| Crystal | Symmetry | Functional | Result |
|---|---|---|---|
| monoclinic RbCr<sub>2</sub>PaO<sub>8</sub> | C2/m, No. 12 | DFT-r2SCAN | absolute value of the spin moment μ<sub>S</sub> at the Cr site (SOC included) 0.70 μB; net spin moment with SOC 2.00 μB per formula unit |
| triclinic K<sub>2</sub>AgSnF<sub>8</sub> | P-1, No. 2 | DFT-r2SCAN | absolute value of the spin moment μ<sub>S</sub> at the Ag site (SOC included) 0.53 μB |